Simulation summary

initially bare diamond(100), with symmetric dimers (2×1), after adsorbing 7.9 Cl per nm², reaction 1/2 Cl2(g) → Cl(surface), 1.01 nm² cell; HSE06//r2SCAN+rVV10 (remark: r2SCAN+rVV10 missed its lab check on metals; r2SCAN+rVV10's magnetism here may be an artefact); mean energy change of the reaction on going from zero to this coverage: -1.94 eV; average ΔE of reaction over the coverage range from 4.0 per nm² to the present coverage: -1.82 eV
reconstructed hydroxylated tetragonal SrTiO₃(001), SrO-terminated, with OH bridging two Sr and lattice OH, after replacing 6.6 OH per nm² by F, reaction OH(surface) + HF(g) → F(surface) + H2O(g), 1.21 nm^2 surface supercell; (RPA+rSE)@PBEsol//r2SCAN+rVV10 (remark: not checked against measurements; rSE may overbind here); mean energy change of the reaction on going from zero to this coverage: -0.62 eV
bixbyite Y₂O₃(111) with 3.1 O nm⁻² substituted by S, starting from the clean surface, reaction O(surface) + H2S(g) → S(surface) + H2O(g), 1.94 nm^2 surface supercell; r2SCAN+rVV10 (remark: not checked against measurements); mean energy change of the reaction on going from zero to this coverage: -0.07 eV; average ΔE of reaction over the coverage range from 1.5 per nm² to the present coverage: 0.10 eV
rearranged fluorinated (0001) surface of hexagonal La₂O₃, with F, after uptake of 1.7 HF per nm², reaction HF(g) → HF(surface, split or whole), 1.20 nm^2 surface supercell; r2SCAN+rVV10 (remark: not checked against measurements; a rebuilt layer, which a real surface needn't reach); mean energy change of the reaction on going from zero to this coverage: -1.39 eV; average ΔE of reaction over the coverage range from 0.8 per nm² to the present coverage: -1.44 eV